1. CdZn2O3 in I-4m2, on the lattice of MgZn2O3: GW (G₀W₀@PBE) calculated minimum direct energy gap 1.025 eV
2. tetragonal CrS2 in I-42d, no. 122: HSE06 hybrid DFT magnetic moment per atom 0.67 μ_B/atom
3. As2Se3 in P-3m1: vdW-DF3-opt2 bulk elastic modulus 40 GPa [measured: As2Se3 (amorphous): bulk modulus 14.37 GPa (298 K, adiabatic)]
4. hexagonal Ga2PbPt2 in P6_3/mmc, no. 194: PET-MAD-S 1.6 (machine-learned potential) lowest zone-center optical phonon frequency (negative if imaginary) 44.21 cm^-1